Computed values

LDA gives the (100) surface plane of Sn5SSe4 (C2/m) (film thickness 18.1 Å) (remark: doubtful: the cells may differ in a second way, such as a distortion that only some of them made, so their differences needn't come from the stated change) a work function of 4.62 eV. PBEsol predicts that a film with its surfaces parallel to the (010) planes of LaCo2Zn5 (about 7 Å thick, orientation given in the ordered crystal's axes, with silver in place of the outermost zinc) has a work function of 4.16 eV. HSE06 predicts that the (101) surface plane of IrO2 (P4_2/mnm) (film thickness 10.3 Å) has a work function of 5.46 eV. HSE06 predicts that the (110) surface plane of TaIrSi (Pnma) (film thickness 9.7 Å) has a work function of 4.54 eV. r2SCAN gives the (001) surface of TaW2Mo8 (C2/m) (17.8 Å film) a work function of 4.00 eV. HISS gives the (11-20) surface of W2RuNi2Si4 (P3m1) (5.9 Å film) a work function of 4.66 eV. PBEsol predicts that the (100) surface plane of BaNi3P2 (C2/m) (film thickness 6.6 Å) has a work function of 2.47 eV. HSE06+D3(BJ) gives a sheet of ScHfTe4 (P2/m) (2 layers) a work function of 5.77 eV. LDA gives the (11-20) surface plane of HfZrBiSb (P-3m1) (film thickness 4.1 Å) a work function of 4.54 eV. r2SCAN gives the (001) surface plane of CaLaSe2 (I4_1/amd) (film thickness 17.8 Å) (remark: doubtful) a work function of 2.19 eV. HSE06 predicts that the (001) surface plane of TaGe (P2_13) (film thickness 12.7 Å) has a work function of 4.22 eV. PBEsol predicts that the (110) surface plane of CaYAuAg (F-43m) (film thickness 5.0 Å) has a work function of 2.94 eV. r2SCAN gives the (101) surface plane of MnFe4Ni5 (P4/m) (film thickness 8.9 Å) a work function of 4.04 eV. HSE06 predicts that the (010) surface plane of Pd5Ag (Cmmm) (film thickness 17.6 Å) has a work function of 5.10 eV. HSE06 gives the (001) surface plane of ZrCuSi (Pnma) (film thickness 3.6 Å) a work function of 3.35 eV. r2SCAN predicts that the (110) surface plane of Mg3ZrPt2 (Pmc2_1) (film thickness 7.4 Å) has a work function of 3.69 eV.